Calculated properties

We ran r2SCAN meta-GGA on PbSnS2(010) surface (C2/m) (8.2 Å film) and found that its conduction band minimum below the vacuum level is 3.3 eV.
We ran r2SCAN meta-GGA on neutral Zn on the Cd site (Zn_Cd) in a sheet of CdZn2Se3 (36-atom cell) and found that its conduction band minimum below the vacuum level is 3.8 eV.
When an ultrathin sheet of ordered ZrSe1.5Te0.5 (C2/m) (2 layers) is calculated with r2SCAN meta-GGA, the conduction band minimum below the vacuum level is 5.1 eV.
We ran HSE12 on an ultrathin sheet of BiAs3S6 (P21/m) (2 layers) and found that its conduction band minimum below the vacuum level is 4.1 eV.
When the (100) surface of SnGeTe2 (Fdd2) (19.4 Å film) is calculated with DFT-LDA, the conduction band minimum below the vacuum level is 4.5 eV.
We ran rev-vdW-DF2 on K3F2Br(100) surface (Immm) (12.8 Å film) and found that its conduction band minimum below the vacuum level is 1.7 eV.
We ran TASK on K2CdSnS4(001) surface (I-42m) (10.1 Å film) and found that its conduction band minimum below the vacuum level is 4.8 eV.
When the (11-20) surface of TlCdCrCl6 (P312) (9.7 Å film) is calculated with HSE06 hybrid DFT, the conduction band minimum below the vacuum level is 5.0 eV.
We ran DFT-LDA on SrPbSe2(11-20) surface (R-3m) (4.4 Å film) and found that its conduction band minimum below the vacuum level is 2.4 eV.
We ran HSE06 hybrid DFT on HgZn4S2Te3(010) surface (Cm) (6.2 Å film) and found that its conduction band minimum below the vacuum level is 3.4 eV.
We ran GGA-PBEsol on ordered InAs0.5Sb0.5(110) surface (Pmc21) (15.4 Å film) and found that its conduction band minimum below the vacuum level is 4.3 eV.
When LiBa2AlS4(100) surface (P21/m) (13.7 Å film) is calculated with vdW-DF3-opt2, the conduction band minimum below the vacuum level is 3.5 eV.
We ran r²SCAN+D4+SOC on a sheet of InTe (R-3m) (1 layer) and found that its conduction band minimum below the vacuum level is 3.8 eV.
When an ultrathin sheet of RhPCl2 (P3m1) (2 layers) is calculated with r²SCAN+D3(BJ) (remark: doubtful), the conduction band minimum below the vacuum level is 6.0 eV.
We ran GGA-PBEsol on the (11-20) surface of Cd2HgS3 (P3m1) (6.2 Å film) and found that its conduction band minimum below the vacuum level is 4.3 eV.
We ran GGA-PBEsol on the (110) surface of La2Ti2O7 (C2/m) (5.8 Å film) and found that its conduction band minimum below the vacuum level is 2.4 eV.
When a sheet of NiTa2F12 (P-1) (1 layer) is calculated with LDA+U, the conduction band minimum below the vacuum level is 5.1 eV.
We ran rev-vdW-DF2 on an ultrathin sheet of WMo2S4Te2 (Cm) (2 layers) and found that its conduction band minimum below the vacuum level is 3.9 eV.
When the (110) surface of Al2SiS (I-42d) (3.9 Å film) is calculated with HSE06 hybrid DFT, the conduction band minimum below the vacuum level is 3.6 eV.
We ran SG4 on α-yttrium sulfide fluoride(100) surface (14.9 Å film) and found that its conduction band minimum below the vacuum level is 3.8 eV.
When AgCuIn2Te4(100) surface (I-42m) (9.5 Å film) is calculated with r2SCAN meta-GGA, the conduction band minimum below the vacuum level is 4.8 eV.
We ran HSE12 on the (001) surface of IrBiTe (P213) (13.0 Å film) and found that its conduction band minimum below the vacuum level is 4.2 eV.
We ran GGA-PBEsol on an ultrathin sheet of VPt3S2Se6 and found that its conduction band minimum below the vacuum level is 4.9 eV.
When a sheet of MoReS4 is calculated with TASK, the conduction band minimum below the vacuum level is 4.3 eV.